{"compound": "MnFeGaAs", "space_group": "P21", "system": "+2.25% biaxial strain in the (010) plane, other dimensions held", "method": "PBEsol", "mean distance to the nearest neighbour [Å]": 2.376, "shortest distance from As to its first shell of neighbours [Å]": 2.347, "longest distance from As to its first shell of neighbours [Å]": 3.051}